DFT results

* wurtzite GaN with Sc on 41.7% of the cation sites, with the dopants filling whole columns along c, stress-free, Ga28Sc20N48 cell: r²SCAN+rVV10 (remark: the same calculation in HSE06 missed its lab check) computed energy band gap (counting any defect levels) 3.14 eV
* Cu [Fm-3m], Rh on Cu's site: r2SCAN (remark: the same calculation in PBEsol missed its lab check) trace of the relaxation volume tensor 3.0 Å³, dE_f/dε for biaxial strain in the (111) plane, tension positive -40 meV/%, ∂E_form/∂ε for [100] uniaxial loading with free lateral relaxation, tensile strain positive -5 meV/%
* scandium-doped Hf0.25Zr0.75O2, monoclinic P21/c polymorph, 6.25% cation-site substitution, 1.56% of O sites vacant as compensation, zero stress, one Zr23Hf7Sc2O63 special quasirandom structure (SQS): r²SCAN+rVV10 Bader charge of Sc (average) 2.11 e, Bader charge of Zr (average) 2.68 e, Bader charge of Hf (average) 2.72 e, Bader charge of O (average) -1.35 e
* bare W(110) versus amorphous Si3N4 with 4.3 NH2 and 4.3 NH per nm², initial uptake of W(CO)6 with no inhibitor, precursor at 10 Pa: transition-state theory on rev-vdW-DF2//r²SCAN+rVV10 (no better than guessing on published processes) (remark: this method missed its lab check on sticking probabilities; first steps on ideal surfaces, not a film's selectivity; one patch of a glass that a learned potential made; the slab has a lower form; this approach missed its lab check on selectivity; uptake on W(110) may be too high) log10 of the relative uptake rate on W(110) versus Si3N4 at 150 °C 14.3, log10 of the relative uptake rate on W(110) versus Si3N4 at 250 °C 12.6, log10 of the relative uptake rate on W(110) versus Si3N4 at 350 °C 11.8
* amorphous Al2O3 with 7.2 OH/nm², MoO2Cl2 adsorbed on a full inhibitor layer of ethanol (bound by EtOH + OH* → C2H5O* + H2O; 5.4 per nm²), 1.11 nm² supercell, gas pressure 10 Pa: transition-state theory on r²SCAN+rVV10 (remark: not checked against measurements; one patch of a glass that a learned potential made; the slab has a lower form; with estimated vibrations) log10 θeq of the intact molecule at 400 °C, neglecting reactions -7.4
* H-terminated Ge(100)-(2×1) (one H per dimer atom), band of the umbrella of CH3 bonded to N (2 modes per cell) at the reacting site after the step Ge-H* + SiMe3(NMe2) → Ge-NMe2* + SiHMe3, in-plane cell area of 1.3 nm²: rev-vdW-DF2 (remark: not checked against measurements; the product may have lower forms) integrated IR absorption intensity per cell, polarised along the surface normal 3.4 km/mol
* acid hydrolysis of the Si–N bond in the SiCN cluster model Si(CH3)3-NHSiH3 by aqueous H3O⁺, explicit solvation by 3 further H2O, 1 mol dm⁻³ etchant, by an associative mechanism: PBE0-D3(BJ)/SMD//B3LYP-D4 (remark: this method missed its lab check) Gibbs free energy of the reactant complex relative to the separated reactants at 25 °C 1.5 kJ mol⁻¹, ΔG_TS1 relative to the sum of the isolated reactants (Si–O bond making, T = 25 °C) 39.3 kJ mol⁻¹, Gibbs free energy change for forming the intermediate adduct from the separated reactants at 25 °C 33.7 kJ mol⁻¹, G(product complex) − G(separated reactants) at 25 °C -30.3 kJ mol⁻¹
* acetic acid adsorbed on TiN(111), with a full layer of O in the places of the next N, 1.08 intact molecules per nm²: vdW-DF2 (remark: not checked against measurements; an idealized termination; at best metastable, as a reacted form is lower in r2SCAN+rVV10; a bond of the surface opens) E_ads (negative for stable adsorption) -1.24 eV
* the reactant complex of the gas-phase reaction Ru(tmm)(CO)2 + Si(CH3)(OSiH3)3 → Ru(Si(OSiH3)3)(CH3)(tmm)(CO)2, singlet; second reactant: a molecular model of a methyl; surface modeled: a low-k organosilicate; tmm: trimethylenemethane: ωB97M-V//ωB97X-D3(BJ) (remark: not checked against measurements) H(298 K) − ΣH(free reactants, 298 K) -133.4 kJ mol⁻¹
* dissociative electron ionisation of an isolated OsF5 molecule into OsF4⁺, atomic fluorine and 2 outgoing electrons: B2GP-PLYP-D3(BJ)//ωB97X-D3(BJ) (remark: not checked against measurements; a ground state's spin is unsure) minimum energy thermochemically required for the reaction at 0 K 14.27 eV
* amorphous TiO2 with 4.1 OH per nm², reaction O-H* + Ru(tmm)(CO)3 → O-Ru(CO)3(tmm·H)* (Ru(tmm)(CO)3 = tricarbonyl(trimethylenemethane)ruthenium) at a full inhibitor layer of aniline (bound by aniline + OH* → C6H6N* + H2O; 2.7 per nm²), 1.46 nm² cell, gas at 10 Pa: transition-state theory on HSE06-D3(BJ)//r²SCAN+rVV10 (remark: not checked against measurements; an unconfirmed saddle; one patch of a glass that a learned potential made; other bonds change too; with estimated vibrations) lg(k_rev/s⁻¹), T = 250 °C -5.6
* gas-phase ligand exchange between AlCl3 and Al(CH3)3 to form Al(CH3)Cl2 and Al(CH3)2Cl: PW6B95-D3(BJ)//ωB97X-D3(BJ) (remark: not checked against measurements) enthalpy change from reactants to products at 298 K -36.6 kJ mol⁻¹
* Si(NH2)2F–NH2 in an aqueous environment, before the bond indicated by the dash is attacked: B3LYP-D4/C-PCM distance between the central Si and the leaving N 1.700 angstrom
* amorphous In-Ga-Zn oxide (In:Ga:Zn = 1:3:6), O atom (bonded to 4 Zn at 1.88 to 2.00 Å), defect-free, quenched sample 4: HSE06 on r²SCAN geometries (remark: such values missed their lab check; a learned potential made the glass) ¹⁷O QCC (C_Q) -2.34 MHz
* InGaZnO4 [P2/m], Li on Zn's site next to N on O's site, Ga and Zn ordered in rows, charge +1, spin 1/2, on the O site with 2 Ga and 2 Zn at a mean 2.03 Å, about C1 symmetry, nucleus: Ga with 3 O at 1.82 to 1.84 Å and 1 N at 1.90 Å, 1.9 Å from the atom with the most spin: HSE06 (remark: this charge is never the stable one; the isotropic part lacks core polarization) A_iso(⁶⁹Ga) -57.0 MHz, b(⁶⁹Ga) (axial hf term, A∥ = a + 2b) 2.77 MHz
* H interstitial in amorphous In-Ga-Zn-O (In:Ga:Zn = 1:4:1), average over sites: HISS + transition-state theory with r²SCAN prefactors (remark: a learned potential made the glass; not checked against measurements; in r2SCAN it would probably ionise first at some sites; a larger cell would probably lower r2SCAN's barrier at some sites) log10 of the hop rate (s⁻¹) for the lowest-barrier jump of metal-bound H to form a hydroxyl, charge state -1, 100 °C -4.8, log10 of the hop rate (s⁻¹) for the lowest-barrier jump of metal-bound H to form a hydroxyl, charge state -1, 250 °C 0.4, log10 of the hop rate (s⁻¹) for the lowest-barrier jump of metal-bound H to form a hydroxyl, charge state -1, 400 °C 3.3
* aqueous cleavage of the Si-H bond of Si(OSiH3)3-H (a cluster model of silicon's native oxide) by water (helped by HF), microsolvated by 3 extra waters, 1 mol/L etchant, associative route, not the most favorable path found: r²SCAN-D4/SMD//B3LYP-D4 (remark: this method missed its lab check) free energy of activation ΔG_act (25 °C, max. rise from reactants or any prior minimum) 107.9 kJ mol⁻¹
* Al/Ni-terminated D513 Ni2Al3(10-10) with a flat, clean surface, terminated with the top layer 1.16 Å above the next (Al/Ni) layer, (1×1) surface cell: LAK + Boltzmann transport (remark: the same calculation in r2SCAN missed its lab check on pure metals) non-specularity 1 − p of electron scattering (0 if specular) 0.143, thickness-normalized surface resistivity contribution, Δρ·t per surface, thick film, current-direction average 4.61 μΩ cm nm, surface-scattering contribution to the resistivity–thickness product per surface, thick-film limit, current along [1-210] 2.17 μΩ cm nm, surface-scattering contribution to the resistivity–thickness product per surface, thick-film limit, current along [0001] 7.05 μΩ cm nm, complement of the specularity parameter, 1 - p, before structural relaxation (0 for specular scattering) 0.157, resistivity size-effect coefficient per surface, Δρ × t, thick-film limit, diffuse limit (p = 0) 32.17 μΩ cm nm
* a-MoO3 with 4.1 OH/nm² (Mo native oxide model), reaction butanal → butanal* (bound by its C and its O), A = 1.46 nm² per cell: r²SCAN+rVV10 (remark: not checked against measurements; one patch of a glass that a learned potential made) reaction energy from the separated reactants to the adsorbed products -0.70 eV
* the gas-phase ion-pair formation e⁻ + ZnEt(NEtMe) → Zn(NEtMe)⁻ + C2H5⁺ + e⁻: B2GP-PLYP-D3(BJ)//ωB97X-D3(BJ) (remark: not checked against measurements) minimum energy thermochemically required for the reaction at 0 K 9.72 eV
* clean mixed-dimer InP(001)-(2×4) surface, neutral S atom on P's site, A = 2.77 nm² per surface cell: r²SCAN+rVV10 (remark: this method missed its lab check) segregation energy from the seventh atomic layer to the top atomic layer (negative if favourable) -0.68 eV, segregation energy from the seventh atomic layer to the third atomic layer (negative if favourable) -0.58 eV
* m-HfO2, hafnium-site molybdenum, charge -3, spin 1/2, about C1 symmetry, nucleus: O with 3 Hf at 2.09 to 2.19 Å and 1 Mo at 2.17 Å, 2.17 Å from the atom with the most spin: DD-PBE0 on HSE06 geometries (remark: this charge is never the stable one) isotropic ¹⁷O hyperfine constant A_iso 2.58 MHz, anisotropic ¹⁷O hyperfine coupling constant b (A∥ = a + 2b) -3.35 MHz, ¹⁷O quadrupolar coupling constant CQ -1.42 MHz, spin-up minus spin-down electron count in the atom's Voronoi cell 0.034 electrons
* Sc_Al at the 180° (21-30) domain wall in wurtzite AlN, IDB* kinked at intervals of 2½ cells, wall step carried by those kinks, +2% equibiaxial strain normal to P, charge 0, areal defect density on the wall of 1 per 82 Å²: r²SCAN on r²SCAN+rVV10 geometries (remark: not checked against measurements) energy of attraction between the defect and the domain wall (negative if they repel) 0.120 eV, absolute domain-to-domain energy difference of the defect 0.000 eV
* isolated neutral Sr–Pb atom pair, for the lowest-energy unrestricted determinant found: scalar-relativistic r²SCAN ⟨S²⟩ at 2.4 Å 2.49, ⟨S²⟩ at 2.6 Å 2.48, ⟨S²⟩ at 2.8 Å 2.49
* gas-phase reaction Ga(NEt2)3 → Ga(NHEt)(NEt2)2 + C2H4: ωB97M-V//PBE0-D3(BJ) (remark: not checked against measurements) reaction enthalpy change, ΔH_rxn (298 K) 75.5 kJ mol⁻¹, Gibbs free energy change of the reaction at 298 K and 1 bar 25 kJ mol⁻¹, Gibbs free energy change of the reaction at 500 K and 1 bar -11 kJ mol⁻¹, Gibbs free energy change of the reaction at 700 K and 1 bar -46 kJ mol⁻¹
* zinc blende Al0.75Sc0.25N with P on 8.33% of the anion sites, zero stress, one Al36Sc12P4N44 special quasirandom structure (SQS): PBEsol (remark: not checked against measurements) lattice parameter a 4.575 angstrom
* short-circuited metal-insulator-metal stack (metal: Al(110), insulator: wurtzite AlN(0001)), 8-cation-layer monodomain film, abrupt interfaces, face-centered cubic aluminum strained to match, polarization pointing from the first layer to the last: r²SCAN+rVV10 (remark: not checked against measurements) mean Bader charge per cation in cation plane 1 2.39 e, mean Bader charge per cation in cation plane 2 2.40 e, mean Bader charge per cation in cation plane 3 2.40 e, mean Bader charge per cation in cation plane 4 2.40 e, mean Bader charge per cation in cation plane 5 2.40 e, mean Bader charge per cation in cation plane 6 2.40 e
* gas-phase ion-pair formation e⁻ + AlCpH2 → AlCpH⁺ + H⁻ + e⁻: ωB97M-V//ωB97X-D3(BJ) (remark: not checked against measurements) minimum energy thermochemically required for the reaction at 0 K 7.87 eV
* Co(CO)3(NO) adsorbed on bare cubic TaN(100), distorted, coverage 0.65 per nm², intact: r²SCAN+rVV10 (remark: this method missed its lab check; a lower magnetic state wasn't used; distant slab atoms move, so it may depend on the cell's size; the thin slab distorts; the surface is metastable, as it has a lower form) E_ads (negative for stable adsorption) -4.35 eV
* gas-phase reaction AlMe2Cl(SMe2) → AlMe2Cl + Me2S: PBE0-D3(BJ) (remark: this method missed its lab check) bond dissociation enthalpy, ΔH_298 93.9 kJ mol⁻¹, ΔS of reaction at T = 298 K and p = 1 bar 168 J/(mol K)
* amorphous indium-zinc oxide (2:1 In:Zn), Zn atom (bonded to 5 O at 2.01 to 2.20 Å), defect-free, melt-quenched sample 2: HSE06 on r²SCAN geometries (remark: such values missed their lab check; a learned potential made the glass) zinc-67 quadrupolar coupling C_Q -7.3 MHz
* V_O in a-In-Ga-O (In:Ga = 1:2), number of atoms: 180, sample index: 3, Fermi level: CBM, reference: ½O2: HISS (remark: a learned potential made the glass; not checked against measurements; the highest saddle's energy is only estimated) formation plus migration energy for long-range diffusion, from the lowest-energy site, charge state +2 4.65 eV